Formula & Symmetry & System & Functional & Remark & Result \\
\hline
B5Al3P5As3 & P3m1 & - & PET-OMAD-S (machine-learned potential) & - & energy of formation -0.13 eV/atom \\
Mg2ZnO3 & P4/nmm & under uniaxial strain of -1.5% in the [100] direction & PET-OMat-S (machine-learned potential) & - & mean lattice thermal conductivity at 300 K 9.416 W/(m K); lattice thermal conductivity across the c axis at 300 K 10.49 W/(m K); lattice thermal conductivity along the c axis at 300 K 7.277 W/(m K); mean lattice thermal conductivity at 300 K with a single isotope of each element 9.648 W/(m K) \\
Ba2ZnF6 & P-3m1 & under uniaxial strain of -0.75% in the [0001] direction & r2SCAN & - & lowest optical phonon at the zone centre (negative if imaginary) -36.31 cm⁻¹; mean electronic relative permittivity 2.577; long-wavelength refractive index (mean over directions) 1.605; birefringence (extraordinary less ordinary index) -0.001 \\
MgNbAl4 & F-43m & - & MACE-MPA-0 (machine-learned potential) & - & lowest optical phonon at the zone centre (negative if imaginary) 83.42 cm⁻¹ \\
NiTe (nickel(II) telluride) & Cmcm & - & PBEsol+DMFT & - & largest lasting moment of a d shell in the paramagnet 0.089 μB; largest instantaneous moment of a d shell 0.990 μB; mass enhancement of the quasiparticles 1.393 \\
Ag2CdGeS2Se2 & Fmm2 & - & PBEsol & - & lowest optical phonon at the zone centre (negative if imaginary) 27.73 cm⁻¹; mean lattice thermal conductivity at 300 K 0.701 W/(m K); mean lattice thermal conductivity at 300 K with a single isotope of each element 0.705 W/(m K) \\
HfCrPt4 & Pmmm & - & PBEsol & not the ground state & lowest optical phonon at the zone centre (negative if imaginary) 60.12 cm⁻¹ \\
Sr4YSc7O16 & Pm & at 4 GPa & r2SCAN & - & volume 12.4 Å³/atom \\
ScCuAg & I4mm & - & HISS & - & density of states within about 0.2 eV of the Fermi level 0.310 states/eV per atom; mean Fermi velocity 6.315 10⁵ m/s \\
Ba2PbGeO6 & P2_1 & - & PBEsol & - & calculated band gap 1.70 eV \\
Ti2N2O & Fmmm & - & r2SCAN & - & static permittivity 29.0 \\
V2S3Te & P3m1 & - & r2SCAN+rVV10 & - & energy of formation -0.94 eV/atom \\
Cd5OS4 & I-4m2 & - & LDA & - & elastic Debye temperature 214.0 K \\
BaV2PdO8 & P-3 & +2% biaxial strain in the (11-20) plane, other dimensions held & vdW-DF2 & - & energy relative to the unstrained cell 3.147 meV/atom; mean in-plane stress, positive in tension 1.875 GPa \\
Ag2Zn2In2TeSe5 & P1 & - & r2SCAN & - & density 5.599 g/cm³; mean distance to the nearest neighbour 2.516 Å; lattice constant a 7.329 Å; lattice constant b 7.356 Å; lattice constant c 7.405 Å; mean distance from Te to its 4 nearest neighbours 2.702 Å \\
Pb4HgS5 & R-3m & - & revPBE0 & - & calculated smallest direct gap 1.684 eV \\
CSe2 (carbon diselenide) & Cmce & - & rVV10 & without LO-TO splitting & top optical phonon 1233 cm-1 \\
CaSnSeTe & Pmm2 & - & OFR2 & - & energy of formation -1.10 eV/atom \\
SnGe9 & Imm2 & - & GFN1-xTB (tight binding) & - & volume 25.0 Å³/atom \\
Y4In3GaSe2 & Pm & under uniaxial strain of +0.8% in the [010] direction & PBEsol & - & density of states within about 0.2 eV of the Fermi level 0.233 states/eV per atom; energy relative to the unstrained cell 0.484 meV/atom; uniaxial stress, positive in tension 0.771 GPa \\
CsRbInGaO4 & I-4 & pressure: 3 GPa & PBEsol & - & lowest optical phonon at the zone centre (negative if imaginary) 77.93 cm⁻¹; mean electronic relative permittivity 3.722; long-wavelength refractive index (mean over directions) 1.929; birefringence (extraordinary less ordinary index) -0.048 \\
MgAg2SiSe4 & I-4 & - & EV93 & - & mean electron mass 0.20 m_e \\
WPdPt & Cmcm & +1.2% (100) biaxial strain & r2SCAN & without LO-TO splitting & top optical phonon 221 cm-1 \\
BClBrI & P2_1/m & pressure: 1 GPa & LDA & - & volume 26.6 Å³/atom \\